DFT results

Compound  Theory  Remark  Result
single adatom of Mo on Cu(100) with one quarter of its top-layer sites taken by Ti  transition-state theory on RPBE  not checked against measurements; the adatom is metastable, as it's lower once it enters or rearranges the surface; the added element's arrangement is assumed; the prefactor is assumed, and may be tenfold off  rate per path of hopping in the easiest direction (25 °C) 400 s⁻¹; rate per path of hopping in the easiest direction (100 °C) 56000 s⁻¹; rate per path of hopping in the easiest direction (250 °C) 1.7e+07 s⁻¹; rate per path of hopping in the easiest direction (400 °C) 4.3e+08 s⁻¹
single Ru adatom on a pseudomorphic Pt monolayer on Ru(0001)  transition-state theory on PBEsol with r²SCAN+rVV10's prefactor  not checked against measurements; the added element's arrangement is assumed; only a scale, as the barrier is under 3 kT  rate per path of hopping in the easiest direction (400 °C) 1.3e+11 s⁻¹
single adatom of Mo on W(110) with one quarter of its top-layer sites taken by Co  transition-state theory on PBEsol  not checked against measurements; the added element's arrangement is assumed  rate per path of hopping in the easiest direction (25 °C) 9.2e-12 s⁻¹; rate per path of hopping in the easiest direction (100 °C) 5e-07 s⁻¹; rate per path of hopping in the easiest direction (250 °C) 0.12 s⁻¹; rate per path of hopping in the easiest direction (400 °C) 120 s⁻¹
a single Co adatom on Mo(110) with In in a quarter of its top layer  transition-state theory on PBEsol with r²SCAN+rVV10's prefactor  not checked against measurements; the added element's arrangement is assumed  rate per path of hopping in the easiest direction (25 °C) 1.5e-08 s⁻¹; rate per path of hopping in the easiest direction (100 °C) 0.00019 s⁻¹; rate per path of hopping in the easiest direction (250 °C) 9.0 s⁻¹; rate per path of hopping in the easiest direction (400 °C) 3500 s⁻¹